DFT results

When BaRhF5 (P21/c) (no spin) is calculated with r2SCAN meta-GGA, the volume is 14.3 Å³/atom. We ran r2SCAN meta-GGA on trigonal Ag₆Sn (#143) (spin-paired calculation) and found that its volume is 18.1 Å³/atom. We ran r²SCAN+U on monoclinic Cd₄Zn₇CoMo₁₂O₄₈ (#5) and found that its volume is 37.1 Å³/atom. We ran r2SCAN meta-GGA on monoclinic Sc₂B₃N₅ (#5) and found that its volume is 9.6 Å³/atom. When cubic K₃Na₂Sr₃Nb₄Mo₄O₂₄ (#215) is calculated with r2SCAN meta-GGA, the volume is 12.5 Å³/atom. When hexagonal Cu₃GeO₅ (#194) is calculated with r2SCAN meta-GGA, the volume is 11.7 Å³/atom. We ran r2SCAN meta-GGA on trigonal Be₁₃C₅N₂ (#164) and found that its volume is 7.0 Å³/atom. When Ag3As2 (P-3m1) is calculated with r²SCAN+rVV10, the volume is 19.6 Å³/atom. We ran r²SCAN+rVV10 on tetragonal Sn₂GeAs₄ (#82) and found that its volume is 25.9 Å³/atom. When monoclinic AlSCl₇ (trichlorosulfonium tetrachloroaluminate) (#7) is calculated with r²SCAN+rVV10, the volume is 27.1 Å³/atom. When hexagonal CaLa₃Mg₅ (#187) is calculated with r2SCAN meta-GGA, the volume is 30.4 Å³/atom. When hexagonal BiV₃O₆ (#193) is calculated with r²SCAN+U+rVV10, the volume is 11.6 Å³/atom. When monoclinic Pt₃Se₂ (#14) is calculated with r²SCAN+rVV10, the volume is 18.2 Å³/atom. We ran r2SCAN meta-GGA on tetragonal MnFeIr₄Al₂ (#123) and found that its volume is 13.6 Å³/atom. We ran r2SCAN meta-GGA on monoclinic TiRuO₄ (#14) and found that its volume is 10.4 Å³/atom. When CaAgSe2 (P1) is calculated with r2SCAN meta-GGA, the volume is 24.5 Å³/atom.